SbAs (R3m); r2SCAN+rVV10; interband ε_2 at 3 eV 20; interband ε_2 at 5 eV 5.5
Ba5Zn4Ga (P4/mmm); DFT-r2SCAN; interband ε_2 at 3 eV 3.6; interband ε_2 at 5 eV 3.0